Computed values

Compound	Symmetry	System	Functional	Remark	Result
monoclinic Fe2P2O7	C2/m, #12	Sb_P defect, 1 of 6 replaced	PBEsol+DMFT	-	largest long-lived d-shell local moment in the paramagnetic state 3.873 μ_B; max. instantaneous d moment 3.890 μ_B
monoclinic In4S3Se3	Pm, #6	2D sheet, 2-layer	HSE06+D3(BJ)	doubtful: the gap is so narrow that the bands may be crossed or inverted	computed band gap 0.06 eV